First-principles data

HISS gives C on N's site with added H near the interface of SiO2 on the polar faces of GaN (3.9 Å into the GaN from interface 1, the Ga face, (0001), of GaN against SiO2) (remark: one site in one model; shallow levels aren't counted) a most stable defect charge state with the Fermi energy at the valence-band maximum of GaN of 1 e and a favored charge state under n-type-limit conditions, EF = EC of GaN of 0.00 e.